DFT results

r2SCAN meta-GGA run on orthorhombic LiMg4RhF12 in P21212 finished: net magnetization = 0.00 μ_B/atom
r2SCAN meta-GGA run on cubic Pd15Te4 in I-43d finished: net magnetization = 0.00 μ_B/atom
HSE06 hybrid DFT run on rhombohedral AgBe2AlO4 in R-3m finished: net magnetization = 0.00 μ_B/atom
r2SCAN meta-GGA run on orthorhombic Tl2Sr2TiNb2O10 in Ccc2 finished: net magnetization = 0.00 μ_B/atom
r2SCAN meta-GGA run on tetragonal NbNi5Cu2Te2 in I4/mmm finished: net magnetization = 0.00 μ_B/atom
r2SCAN meta-GGA run on tetragonal MoSnSb in P4/mbm finished: net magnetization = 0.00 μ_B/atom
r2SCAN+rVV10 run on trigonal ordered Ca4Mg0.5Cd1.5As2Te3 in P3m1 finished: net magnetization = 0.00 μ_B/atom
r2SCAN meta-GGA run on lanthanum zirconium oxide pyrochlore finished: net magnetization = 0.00 μ_B/atom
r2SCAN meta-GGA run on orthorhombic CoPt2Al6 in Immm finished: net magnetization = 0.00 μ_B/atom
r2SCAN meta-GGA run on trigonal Hf2Hg2B3 in P-3m1 finished: net magnetization = 0.00 μ_B/atom
r2SCANh run on orthorhombic Cs6Ag3Ta2SbTe12 in Fddd finished: net magnetization = 0.00 μ_B/atom
HSEsol run on monoclinic Fe24TeS47 in Pm finished: net magnetization = 0.00 μ_B/atom
r2SCANh run on In7Ga8SbP16 in I-42m finished: net magnetization = 0.00 μ_B/atom
r2SCAN meta-GGA run on MoCoZn in F-43m finished: net magnetization = 0.00 μ_B/atom
r2SCAN meta-GGA run on trigonal Li2CaHgAl6Si6O24 in P-3 finished: net magnetization = 0.00 μ_B/atom
r2SCAN meta-GGA run on NiRh2Bi6 in Cm finished: net magnetization = 0.00 μ_B/atom
r2SCAN+U run on Mo7(PO4)6 in P-1 finished: net magnetization = 0.00 μ_B/atom
r2SCAN+rVV10 run on orthorhombic IrSbTe in Pmn21 finished: net magnetization = 0.00 μ_B/atom
r2SCAN+rVV10 run on monoclinic CuNbO3 in C2/m finished: net magnetization = 0.00 μ_B/atom
r2SCAN+U run on VO in Pmmn finished: net magnetization = 0.00 μ_B/atom
r2SCAN+rVV10 run on monoclinic ordered Mg0.5Zn0.5BeSe2 in Pc finished: net magnetization = 0.00 μ_B/atom
r2SCAN+rVV10 run on Y3MgN in Pm-3m finished: net magnetization = 0.00 μ_B/atom
r2SCAN meta-GGA run on Ru8Al3Ge4Si3 in P4mm finished: net magnetization = 0.00 μ_B/atom
r2SCAN meta-GGA run on orthorhombic CaLa31O32Se8S16 in Pmm2 finished: net magnetization = 0.00 μ_B/atom